Computed values

IrCp(CO)2 adsorbed on Ir(111) by rev-vdW-DF2 => shortest bond from adsorbate Ir to surface Ir 2.56 Å, shortest adsorbate-to-substrate C–Ir bond distance 1.98 Å, r_max(C–C), adsorbate-internal bonds 1.52 Å, longest Ir-C bond length in the adsorbate 2.14 Å, longest C-O bond length in the adsorbate 1.18 Å
bare (111)-oriented Cu2O surface, ordered monolayer of the thiol C10H5F17S (R-SH → RS* + H*, R = 1H,1H,2H,2H-perfluorodecyl, H* on a surface anion) by rev-vdW-DF2 (remark: this kind of calculation missed its lab check; a non-stoichiometric surface may be more stable; at one density or more, includes a rearrangement of the surface) => most favourable monolayer density in terms of energy per molecule (of 1.61, 2.15 and 3.23) 2.15 molecules/nm²
porous OSG low-k dielectric (SiCOH) with Si:CH3 = 3:2 (represented by Si27C18O45H54), reaction Si-CH3 + H2O → Si-OH + CH4 of one molecule with one Si-CH3 bond, one site picked for a low-lying TS, d(Si–C) = 1.83 Å, attacked Si bound to 3 O + 1 C, leaving C to 3 H + 1 Si, ∠Si–C–X = 110°, 110°, 112° by transition-state theory on r²SCAN+rVV10 (remark: not checked against measurements; the glass is a bond-switching model; no tunnelling or back reaction) => decadic logarithm of the kinetic prefactor in s⁻¹ with the zero-point vibrational term at 25 °C 12.6, log10(k/s⁻¹) at 400 °C, with the molecule already next to the bond -3.3, log10 per-bond rate (s⁻¹, equilibrated with 1 bar of gas, 400 °C) -7.0, decadic logarithm of the kinetic prefactor in s⁻¹ with the zero-point vibrational term at 400 °C 11.4, log10(k/s⁻¹) at 900 °C, with the molecule already next to the bond 2.6, log10 per-bond rate (s⁻¹, equilibrated with 1 bar of gas, 900 °C) -1.8
gas-phase reaction In(OMe)3 → InH(OMe)2 + HCHO by CCSD(T)//PBE0-D3(BJ) (remark: not checked against measurements) => ΔH(298 K) of reaction 86.3 kJ/mol
isolated Co⁰–Ta⁰ atom pair, lowest-energy state found, μ > 0 for Ta(δ+) polarity by scalar-relativistic r²SCAN => μ(R = 0.7 Å) 3.16 D, μ(R = 0.8 Å) 1.56 D, μ(R = 0.9 Å) 1.73 D, μ(R = 1 Å) 1.85 D, μ(R = 1.1 Å) 1.96 D, μ(R = 1.2 Å) 1.45 D
gas-phase dissociative ionization e⁻ + InH3(NMe3) → InH2(NMe3) + H⁺ + 2 e⁻ by ωB97M-V//ωB97X-D3(BJ) (remark: not checked against measurements) => thermochemical threshold at 0 K 16.67 eV
aqueous Si–N hydrolysis (cluster: Si(NH2)3-NHCH3, model for: SiCN, reagent: H2O, assisting species: H3PO4), 1 M etchant plus 3 more explicit water molecules, associative channel, second alternative to the lowest channel identified by ωB97M-V/C-PCM//B3LYP-D4 (remark: this method missed its lab check; ωB97M-V's Si-N barriers are far below those from measured etch rates) => ΔG‡ at 25 °C (maximum rise in G from the reactants or any prior minimum) 53.2 kJ/mol
F adsorbed on clean Cu(111), coverage 27.3 nm⁻², surface area of 0.66 nm² per cell by r²SCAN+rVV10 (remark: a rebuilt layer, which a real surface needn't reach; from a provisional projection) => mean ICOHP of the intact Cu–Cu back bonds before modification, for surface Cu bonded to 1 F of the added atoms -0.84 eV, final-state average ICOHP of the unbroken back bonds to Cu of surface Cu atoms having 1 added F neighbours -0.76 eV
MoO2F adsorbed on Mo(321) by detailed balance with unit sticking on optB88-vdW//rev-vdW-DF2 (remark: the same calculation in rev-vdW-DF2 missed its lab check on binding energies) => log10 k_des (s⁻¹) at 200 °C -45.8, log10 k_des (s⁻¹) at 300 °C -34.6, log10 k_des (s⁻¹) at 400 °C -26.7
Si segregant at the N-terminated Ru(0001)/TiN(111) coincidence interface, solute at an Ru site, 3.0 Å from the interface plane, 1.01 nm² of interface per solute atom, matching 16:13 surface unit cells, rotated 13.9°, TiN at 0.3% and 0.3% strain by r2SCAN (remark: not checked against measurements; an idealized interface, with no sites tried inside the TiN) => ΔE_seg (bulk Ru substitutional reference, negative = exothermic segregation) -0.08 eV
an antiparallel bilayer of H-MoTe2 sliding from AbA BaB to AbA CbC stacking, sites lettered from the bottom, anions in capitals by optB86b-vdW (remark: not checked against measurements) => lattice parameter fixed to that of the isolated monolayer 3.518 Å
reaction Cu(hfac)(vtms)(g) + 3 Al(CH3)3(g) → CuAl2(s) + Al(hfac)(CH3)2(g) + vtms(g) + 7/3 CH3CCH(g) + 35/6 H2(g), hfac: hexafluoroacetylacetonate, vtms: vinyltrimethylsilane, SiC5H12 by RPBE//rev-vdW-DF2 (remark: this method missed its lab check, putting depositions too far uphill) => electronic energy change of the reaction, ΔE 4.41 eV, reaction free energy ΔG(T = 200 °C, pi = 1 bar for each gas) 0.27 eV, reaction free energy ΔG(T = 300 °C, pi = 1 bar for each gas) -0.39 eV, reaction free energy ΔG(T = 400 °C, pi = 1 bar for each gas) -1.06 eV
bare W(110), reaction Ru(C6H6)(chd) → C12H13Ru* + H* (by C-H scission; Ru(C6H6)(chd) = (benzene)(1,3-cyclohexadiene)ruthenium), 1.13 nm² cell by rev-vdW-DF2//r²SCAN+rVV10 (remark: r2SCAN+rVV10 missed its lab check on barriers; crowded by its periodic images; the adsorbed molecule has a nearly broken bond) => ΔE‡ (from the adsorbed state) 1.09 eV
bond scission in a free Si(OH) molecule yielding Si and OH by r²SCAN-D4//ωB97X-D3(BJ) (remark: not checked against measurements) => bond cleavage energy at 0 K 4.97 eV
amorphous InGaZnO4, H atom (neighbours Ga at 1.65 Å (which has 3 O), Zn at 1.72 Å (3 O); nearest O at 2.75 and 2.85 Å) at an O vacancy holding one H (charge 0; as H on metal; the missing O was bonded to 1 Ga and 2 Zn; nearest metals Ga at 1.7 Å, Zn at 2.1 Å, In at 2.6 Å, Zn at 3.0 Å and Zn at 3.4 Å) by r2SCAN (remark: not checked against measurements; a learned potential made the glass; this form is never the stable one in HSE06) => ¹H Fermi contact hyperfine coupling 32.1 MHz, smallest-magnitude principal value of the ¹H hyperfine tensor 28.6 MHz, A_mid(¹H) (hyperfine principal value of intermediate magnitude) 29.4 MHz, principal value of A(¹H) with the largest magnitude 38.3 MHz
bare Ge(100) in the p(2×2) buckled-dimer reconstruction, C atom (in C9H24HfN3; bonded to 3 H and C; C-C 1.52 Å) of the adsorbed product of the step Hf(NEtMe)4 → Hf(NEtMe)3* + NEtMe*, areal coverage of 0.78 per square nanometer by PBEsol ΔSCF on r²SCAN+rVV10 geometries (remark: not checked against measurements; the product may have lower forms) => C 1s BE shift referenced to C attached to 3 H and one C in TEMAHf vapor 0.26 eV
cleavage of the TeOCl2–O bond in gas-phase TeO2Cl2 by CCSD(T)//ωB97X-D3(BJ) (remark: not checked against measurements) => bond cleavage energy at 0 K 2.13 eV
isolated Na⁰–Tc⁰ atom pair, lowest electronic state found, relative to the separated-atom limit by scalar-relativistic r²SCAN (remark: not checked against measurements; r2SCAN's free Tc atom has a configuration that isn't the lowest in CCSD(T)) => pair interaction energy at an interatomic distance of 0.8 Å 191.9 eV, pair interaction energy at an interatomic distance of 0.9 Å 125.6 eV, pair interaction energy at an interatomic distance of 1 Å 83.27 eV, pair interaction energy at an interatomic distance of 1.1 Å 55.35 eV, pair interaction energy at an interatomic distance of 1.2 Å 36.95 eV, pair interaction energy at an interatomic distance of 1.3 Å 24.44 eV
an isolated pair of neutral Ga and Zr atoms, lowest electronic state found, classical scattering by the repulsive part of the potential, by centre-of-mass energy by scalar-relativistic r²SCAN (remark: not checked against measurements) => diffusion cross-section Q⁽¹⁾ at E = 100 eV 4.26 Å², diffusion cross-section Q⁽¹⁾ at E = 300 eV 2.61 Å², diffusion cross-section Q⁽¹⁾ at E = 1000 eV 1.42 Å², diffusion cross-section Q⁽¹⁾ at E = 3000 eV 0.760 Å²
OH-terminated amorphous Ta2O5 (4.7 OH nm⁻²), reaction O-H* + HfCl4 → O-HfCl3* + HCl at a full inhibitor layer of (dimethylamino)trimethylsilane (bound by SiMe3(NMe2) + H* → SiC3H9* + C2H7N; 3.9 per nm²), 1.27 nm² surface unit cell, gas-phase pressure of 10 Pa by transition-state theory on HSE06-D3(BJ)//r²SCAN+rVV10 (remark: not checked against measurements; a higher saddle may lie on the way; an unconfirmed saddle; one patch of a glass that a learned potential made; the slab has a lower form; with estimated vibrations) => log10 of the net rate per site in s⁻¹ at 150 °C, for this reaction in the absence of competing ones -29.1, log10 of the net rate per site in s⁻¹ at 250 °C, for this reaction in the absence of competing ones -23.6, log10 of the net rate per site in s⁻¹ at 350 °C, for this reaction in the absence of competing ones -19.9
unsupported 6-cation-layer HfO2 (100) slab cleaved from the antipolar Pbca phase, indexed with a = 10.0 Å, b = 5.2 Å, c = 5.0 Å, coverage of 1 NH3 per 26 Å² on each surface by one-shot HSE06 on r²SCAN+rVV10 orbitals and geometries (remark: not checked against measurements; sensitive to the arrangement of H; the k-mesh can miss a band edge) => E_vac − E_VBM averaged over both surfaces 6.17 eV, mean of the top- and bottom-surface EAs 0.68 eV, calculated Eg (counting any surface states) 5.50 eV
near-interface Si dangling-bond defect backed by one Si and two O in SiO2 on Si(001) (model 2), 0.9 Å into the amorphous SiO2 from interface 1, total charge 0, reaction: Si-H + H2O → Si-OH + H2 by RPBE (remark: one path at one site in one model; not checked against measurements) => Ea,fwd 1.57 eV
H_fcc/Ru(0001) at θ_H = 1, O atom (in H2O2; bonded to H and O, and to Ru of the surface) of reacted O3 (split into H2O2 (with H2 from the slab, on Ru) and O (on Ru)), areal coverage of 0.99 per square nanometer by RPBE ΔSCF on r²SCAN+rVV10 geometries (remark: other products may be lower) => EB(O 1s) (EF = 0, calibrated to one experimental line) 532.84 eV
otherwise Cl-covered Si(001)-2×1 with rebonded SB steps, reaction H* + H* → H2(g) (recombinative desorption) at two neighbouring rebonded atoms at a step's foot (Ge-H and Ge-H), 4.73 nm² cell by r²SCAN+rVV10 (remark: this method missed its lab check on barriers; a state with two lone dangling bonds may have a lower, spin-polarized form) => activation energy 1.67 eV, reverse barrier height with respect to the products in their adsorbed state 0.02 eV, Ea,overall incl. desorption (largest energy increase from any state to a later one) 1.70 eV
reaction SiHFCl2⁺(g) → SiFCl2⁺(g) + H(g) by ωB97M-V//ωB97X-D3(BJ) (remark: not checked against measurements) => ΔE of dissociation at 0 K 0.54 eV
pseudomorphic In0.5Ga0.5P/GaAs(001), Ga atom (bonded to 4 As at 2.45 Å; 9.2 Å into the GaAs from the interface) in a stack by HSE06 ΔSCF (remark: atoms' shifts narrowly missed their lab check; one small model of the interface; the alloy is an ordered stand-in) => Ga 2p binding energy shift relative to the average inside the GaAs layer -0.01 eV
gaseous ZrCl3(OPh), name: trichloro(phenoxo)zirconium by binary-encounter-Bethe (BEB) theory on Hartree-Fock orbitals with an ωB97M-V threshold (remark: not checked against measurements; Hartree-Fock's electronic state may differ from DFT's) => Maxwellian electron-impact ionization rate coefficient at Te = 2 eV 5.6e-16 m³/s, Maxwellian electron-impact ionization rate coefficient at Te = 3 eV 4.5e-15 m³/s, Maxwellian electron-impact ionization rate coefficient at Te = 5 eV 3.1e-14 m³/s, Maxwellian electron-impact ionization rate coefficient at Te = 10 eV 1.7e-13 m³/s
diamond (100) surface, initially bare with (2×1) symmetric dimers, with 2.0 × 10¹⁴ F atoms/cm² adsorbed, removal of one surface atom as CF(g), surface area of 1.01 nm² per cell by rev-vdW-DF2//r²SCAN+rVV10 (remark: not checked against measurements; an upper bound; its electronic state is in doubt; r2SCAN+rVV10's magnetism here may be an artefact) => removal energy at the easiest site found, with any ligands taken from the surface 8.53 eV
adlayer of iPr-dad on Al/Co-terminated CoAl(110), 1.6 nm² cell, iPr-dad: 1,4-diisopropyl-1,4-diazabutadiene by rev-vdW-DF2 (remark: not checked against measurements; a forced packing, past saturation) => average E_ads at 2.5 adsorbates/nm², negative for exothermic adsorption -1.80 eV
HfO2 in the monoclinic P21/c structure, cation sublattice 12.5% occupied by P and 3.12% vacant to compensate the dopant charge, cell and ions relaxed to zero stress, single Hf27P4O64 SQS cell by r²SCAN+rVV10 => ⟨Z*⟩ of P 4.07 e, ⟨Z*⟩ of Hf 5.09 e, ⟨Z*⟩ of O -2.40 e
alpha-Al2O3 (R-3c), Mo on Al's site, neutral, 3 unpaired electrons, 1e20 defects/cm³, averaged over directions by HSE06 (partly with r²SCAN force constants) + T-matrix and Boltzmann transport (remark: the same calculation in r2SCAN missed its lab check; leaves out scattering by the defect's spin or reorientation) => lattice thermal conductivity κL at 200 K 48.9 W/m-K, lattice thermal conductivity κL at 400 K 21.6 W/m-K, lattice thermal conductivity κL at 600 K 14.6 W/m-K
MoCl5(NH2)⁻(g) → MoCl5⁻(g) + NH2(g) by ωB97M-V//ωB97X-D3(BJ) (remark: not checked against measurements; far from the other functionals) => ΔE of dissociation at 0 K 1.49 eV